DFT results

CaVGe3 in P6_3/mmc, hexagonal, (10-10) slab, 21.3 Å film by r2SCAN -> vacuum work function 4.13 eV
WGe2 in I4/mmm, tetragonal, Ti_W center, 1 in 9 by r2SCAN -> electronic density of states near the Fermi level (within about 0.4 eV) 0.271 states/eV per atom
TiAgAl2 in P4mm, tetragonal, (1 1 0) slab, 4.2 Å film by PBEsol -> surface energy 1.40 J/m2
Mn3FeSi4 in R3, neutral Si vacancy (next to 1 Fe, 6 Mn and 6 Si), 32-atom cell, from the pure elements by HSE06 (remark: doubtful: it includes the strain energy of another functional's geometry) -> defect formation enthalpy ΔHf 0.90 eV
Sn4Ge5Si7 in P3m1, Pb substituting for Si (site 5 of 7), 1 in 21 by PET-OMAD-S (machine-learned potential) -> ΔE_sub 0.44 eV
K2Na2OBr2 in I4/mmm, tetragonal by LDA (remark: doubtful: the cell and its end members may not have kept one structure) -> excess enthalpy over a mechanical mixture of I4/mmm K4OBr2 and I4/mmm Na4OBr2 70.01 meV atom⁻¹
InSb5Te9 in P1, triclinic, Sb_i[0] center, 30-atom cell, from the pure elements by HSE06+D3(BJ) (remark: doubtful: it includes the strain energy of another functional's geometry) -> defect formation enthalpy ΔHf 1.60 eV
Mg4IrRhSn2 in P-6m2, Co substituting for Rh, 1 in 4 by r2SCAN+rVV10 -> electronic density of states near the Fermi level (within about 0.4 eV) 0.401 states/eV per atom
AlBP2 in Pmn2_1, orthorhombic by HSE06 -> calculated widest gap in the density of states around EF 1.182 eV, calculated E_LUMO − E_HOMO 1.182 eV
CrPt5 in Amm2, orthorhombic, Ni_Cr center, 1 in 6 by PET-OMat-S (machine-learned potential) -> ΔE_sub 0.65 eV
ScPtIn2 in C2/m, monoclinic, O_i[0] center, 32-atom cell by HSE06 -> electronic density of states near the Fermi level (within about 0.4 eV) 0.362 states/eV per atom
SrAg2S2 in P-3m1, trigonal, (0001) slab, 13.8 Å film by PBEsol -> calculated energy band gap 0.69 eV
Ga2AlAs3 in C2, (100) surface, 18.0 Å film by HSE03 -> ionization potential (IP) 5.40 eV
Ba2HgPSb in P2_1/m, monoclinic by HSE06 -> calculated smallest valence-to-conduction band gap at the same k-point 0.844 eV, mh* (harmonic average over directions) 0.168 m0
CaZn2Bi2 in P-3m1, trigonal, (10-11) slab, 10.4 Å film by PBEsol+D3(BJ) -> calculated smallest valence-to-conduction band gap at the same k-point 0.421 eV
PtCu3 in P6_3/mmc, hexagonal, (0001) slab, 4.2 Å film by r2SCAN (remark: doubtful) -> electronic density of states near the Fermi level (within about 0.2 eV) 0.430 states/eV per atom
MgHfPt2SbAs in Fdd2, orthorhombic by HSE06 (remark: doubtful: it includes the strain energy of another functional's geometry) -> ΔEf -1.01 eV per atom
Ra2CdBi2 in C2/c, monoclinic, In_Cd center, 1 in 6 by HSE06 (remark: doubtful: it includes the strain energy of another functional's geometry) -> ΔE_sub 0.45 eV
SrMnF5 in C2/c, monoclinic, Co_Mn center, 1 in 4 by r2SCAN (remark: not the ground state; doubtful: the moment doesn't fit the electron count, so bands are partly filled on this k-mesh) -> calculated widest gap in the density of states around EF 0.724 eV, calculated E_LUMO − E_HOMO 0.000 eV
A15 V3Sb in Pm-3n, cubic, As_Sb center, 1 in 8 by optB88-vdW (remark: doubtful: it includes the strain energy of another functional's geometry) -> ΔE_sub -1.10 eV
GaAl5As4Sb2 in P3m1, trigonal, Pb_Al center (site 2 of 5), 1 in 20 by HSE06 (remark: doubtful) -> M_tot per cell 0.000 μ_B, largest single-site spin moment (m_max) 0.000 μ_B
Ge2Sb2Se5 in P-3m1, trigonal, two-dimensional crystal, 1 layer by r2SCAN -> conduction band minimum below the vacuum level 4.54 eV
Na2Li2ZrO4 in C2/m, monoclinic by PBEsol -> calculated widest gap in the density of states around EF 3.478 eV, calculated E_LUMO − E_HOMO 3.478 eV
Co2Cu2Ni in C2/m, monoclinic by r2SCAN -> Poisson's ratio (Voigt–Reuss–Hill average) 0.345, longitudinal sound velocity vl (polycrystalline) 5.465 km s⁻¹, shear sound speed (polycrystalline) 2.660 km s⁻¹, θD from the mean sound velocity 399.8 K
Ca4MgCdP2As2 in Cm, monoclinic by r2SCAN -> ΔEf -1.18 eV per atom
VFe2Pb3 in Cmmm, orthorhombic by r2SCAN -> calculated energy band gap 0.00 eV
Ta2Pt9Al in P4/mmm, tetragonal, C_i[0] center, 24-atom cell by HISS -> electronic density of states near the Fermi level (within about 0.4 eV) 0.299 states/eV per atom
FePdP in P4/nmm, tetragonal, As_P center, 1 in 8 by r2SCAN (remark: doubtful: the cells may be in different spin or electronic states, so their differences needn't come from the stated change) -> electronic density of states near the Fermi level (within about 0.4 eV) 0.560 states/eV per atom
Ga4Al2N3P3 in P2, monoclinic, Zn_Al center (site 1 of 2), 1 in 8 by HSE06 (remark: doubtful) -> ΔE_sub 2.07 eV
Ta4CoP in P4/mcc, tetragonal, H_i[0] center, 24-atom cell by r2SCAN -> electronic density of states near the Fermi level (within about 0.4 eV) 0.619 states/eV per atom
ScGe2TaO8 in I-4m2, neutral H interstitial, 24-atom cell, from the pure elements by r2SCAN -> defect formation enthalpy ΔHf 1.88 eV
PdNiPtSi2 in Pmc2_1, orthorhombic by PBEsol -> longitudinal sound velocity vl (polycrystalline) 5.042 km s⁻¹, shear sound speed (polycrystalline) 2.156 km s⁻¹, θD from the mean sound velocity 307.7 K